Within DFT (PBE), SmPt2Si2 (space group I4/mmm) is found to have a volume per atom of 18.2 Å3/atom. orthorhombic NaCaYS3 (space group Imm2) was studied in DFT (r2SCAN), where its net magnetization equals 0.00 μ_B/atom. CoMn3S4 (space group Pm) was studied in DFT (r2SCAN), where its formation enthalpy equals -0.95 eV per atom. Within DFT (r2SCAN), hexagonal Sc6Sn2As (space group P-62m) is found to have a formation enthalpy of -0.79 eV per atom.